DFT results

Within r²SCAN, substitutional bromine on the tellurium site (site 1 of 2) in rhombohedral Y8Bi3SbTe4 (R-3m) (sublattice concentration 1/8) is found to have a substitutional energy of 0.83 eV.